Calculations on TaTiMoS6 [P3m1] with rVV10 (remark: without LO-TO splitting) yield a top zone-centre optical mode of 417 cm⁻¹.

Calculations on Al1 Nb6 V1 [Pm-3, No. 200] with PBEsol yield a lowest ω_opt(Γ) (< 0 if imaginary) of 133.3 cm⁻¹, a λep of 0.675 and an electron mean free path (EMFP) at 300 K of 1.914 nm.

With HSE06, we obtain for Rb4 Sb2 Zn1 [R-3m, No. 166] a ΔHf of -0.49 eV/atom.

Calculations on F6 Nb1 V1 [I4/mmm, No. 139] (uniaxial strain ∥ [110]: -0.5%) with PBEsol+SOC yield a calculated band gap of 0.00 eV.

With TM, we obtain for Fe1 V3 [Pm-3n, No. 223] (-2.25% isotropic strain within the (001) plane) an atomic volume of 12.0 Å3/atom.

With PET-MAD-S 1.6 (machine-learned potential), we obtain for As2 Ge1 Rb2 [Ibam, No. 72] a ΔHf of -0.53 eV/atom.

Calculations on Ba1 Cu2 Ge1 S3 Se1 [P1, No. 1] with SCAN0 yield a calculated smallest direct gap of 2.774 eV.

Calculations on Mo2 Si1 [P-3m1, No. 164] with HSE06 yield an atomic volume of 14.4 Å3/atom.

Calculations on Sr4Mg2Sb3As [Cm] with PBEsol yield an atomic volume of 31.9 Å3/atom.

Calculations on Hf2 N4 Nb1 Ti1 [P2/m, No. 10] with MACE-MPA-0 (machine-learned potential) yield an atomic volume of 11.0 Å3/atom.

With HSE06+D3(BJ), we obtain for sulfur dioxide [P212121, No. 19] (at 4 GPa) a calculated smallest direct gap of 4.121 eV.

Calculations on Ag1 Ga3 Sc2 [Pmm2, No. 25] (at 4 GPa) with vdW-DF3-opt1 yield an atomic volume of 16.9 Å3/atom.